reaction CO$_{2}$* → CO* + O* on Rh(211) precovered with 9.4 CO per nm², slab area 1.07 × 10⁻¹⁴ cm² per cell by r2SCAN+rVV10//rev-vdW-DF2 (remark: the same calculation in rev-vdW-DF2 missed its lab check on clean surfaces' barriers; the slab's lower magnetic state isn't used) => activation energy from the adsorbed reactant 1.23 eV, reverse activation energy relative to the separately adsorbed products 1.07 eV, apparent activation energy relative to the gas-phase reactant 0.95 eV
reaction Ru(chd)(CO)3* → Ru(CO)3* + chd* on Ru(0001) precovered with 7.5 CO per nm², 1.59 nm² cell, chd: 1,3-cyclohexadiene by optB88-vdW//rev-vdW-DF2 (remark: the same calculation in rev-vdW-DF2 missed its lab check on clean surfaces' barriers; the barrier may be too high, as the path starts above the reactants' lowest state; the path may rise further; only an estimate, as no saddle converged) => activation energy from the adsorbed reactant 2.54 eV, apparent activation energy relative to the gas-phase reactant -0.49 eV